WSi2C3 (Imm2), (010) surface, 14.3 Å film | HISS | calculated energy gap: 0.00 eV